{"formula": "Sb4Se3SI4", "sg": "Pm, monoclinic", "xc": "HSE06 hybrid DFT", "remark": "doubtful: it includes the strain energy of another functional's geometry", "mixing enthalpy with respect to Pnma SbSeI and Pnma SbSI [meV atom⁻¹]": 1.719}
{"formula": "Sb4SeS3I4", "sg": "Pm, monoclinic", "xc": "DFT-LDA", "remark": "doubtful: it includes the strain energy of another functional's geometry", "mixing enthalpy with respect to Pnma SbSeI and Pnma SbSI [meV atom⁻¹]": 2.175}
{"formula": "Sb2SeSI2", "sg": "Pmc21", "xc": "PBE+D3(BJ)", "mixing enthalpy with respect to Pnma SbSeI and Pnma SbSI [meV atom⁻¹]": 4.014}